AM05 predicts that PtIn2 in I4/mcm has an electronic density of states near the Fermi level (within about 0.2 eV) of 0.388 states/eV per atom.
HSE06 gives the IrCo4Ni3 (11-20) surface in P3m1 (3.8 Å slab) (remark: doubtful: the cells may be in different spin or electronic states, so their differences needn't come from the stated change) an electronic density of states near the Fermi level (within about 0.2 eV) of 0.193 states/eV per atom, a spin polarization near EF of 17.34 % and a largest local magnetic moment (spin contribution) of 2.209 Bohr magnetons.
r2SCAN gives the Ti2TaNbC3 (11-20) surface in R3m (7.7 Å slab) an electronic density of states near the Fermi level (within about 0.2 eV) of 0.483 states/eV per atom.
PBEsol predicts that the Ti6RhCu (1 0 0) surface in I4/mmm (8.5 Å slab) has an electronic density of states near the Fermi level (within about 0.2 eV) of 1.368 states/eV per atom.
HSE06 predicts that the ScRu4Sn6 (1 0 0) surface in I-42m (10.2 Å slab) has an electronic density of states near the Fermi level (within about 0.2 eV) of 0.408 states/eV per atom.
r2SCAN gives the (100) surface of CaZn2GaSi in I-4m2 (6.0 Å film) (remark: doubtful) an electronic density of states near the Fermi level (within about 0.2 eV) of 0.370 states/eV per atom.
r²SCAN+SOC predicts that Ti4Ru5Al in P4/mmm has an electronic density of states near the Fermi level (within about 0.2 eV) of 0.245 states/eV per atom.
WC gives the AuCuIn4 (1 0 1) surface in P4/mmm (11.1 Å slab) an electronic density of states near the Fermi level (within about 0.2 eV) of 0.455 states/eV per atom.
r²SCAN+rVV10 predicts that RbKPt2O4 in Amm2 has an electronic density of states near the Fermi level (within about 0.2 eV) of 0.572 states/eV per atom.
r²SCAN+SOC predicts that the B2 VRu (1 1 0) surface (8.4 Å slab) has an electronic density of states near the Fermi level (within about 0.2 eV) of 0.956 states/eV per atom.
BEEF-vdW gives the Th2Pd2In (1 0 0) surface in P4/mbm (3.9 Å slab) an electronic density of states near the Fermi level (within about 0.2 eV) of 1.379 states/eV per atom.
PBEsol predicts that the Hf4RhPd (1 0 0) surface in Cmmm (9.2 Å slab) has an electronic density of states near the Fermi level (within about 0.2 eV) of 0.801 states/eV per atom.